crystal	case	functional	remark	result
substitutional nitrogen impurity (N_O) in amorphous In-Ga-Zn-O of composition In:Ga:Zn = 3:1:2	average over sites	DD-PBE0	a learned potential made the glass; not checked against measurements, and a related check on crystals missed; a single hole may be bound too weakly	transition level below conduction band (+1/0) 0.86 eV; transition level below conduction band (0/-1) 0.91 eV; transition level above valence band (+1/0) 2.10 eV; transition level above valence band (0/-1) 2.05 eV
polar orthorhombic (Pca21) ZrO2 with Fe on 12.5% of the cation sites and compensating vacancies on 3.12% of the O sites	stress-free, one quasi-random Zr28Fe4O62 cell	r2SCAN+rVV10	-	mean Bader charge of Fe 1.87 e; mean Bader charge of Zr 2.68 e; mean Bader charge of O -1.33 e
vitreous SiO2	one triplet O2 molecule, guest in the most stable position of one cell, its centre 3.25 Å from the nearest atom of the empty glass, nearest guest–host pair O–O at 3.23 Å	r2SCAN+rVV10	not checked against measurements; a learned potential made the glass; the search can miss sites where the gas takes an electron or reacts	solution energy (from the free gas, negative if bound) -0.30 eV; zero-point correction to the solution energy 0.01 eV
clean InP(001) with the (2×4) mixed-dimer reconstruction	reaction PH2C(CH3)3(g) → PHC(CH3)3* + H* (dissociative adsorption; PHC(CH3)3 goes to the In atom and H to the P atom) at the two atoms of one dimer (bare In and bare P), 2.77 nm² simulation cell	HSE06-D3(BJ)//r2SCAN+rVV10	not checked against measurements	adsorption energy before reaction (negative if bound) -1.20 eV; reaction energy (from the separated reactants to the product) -0.99 eV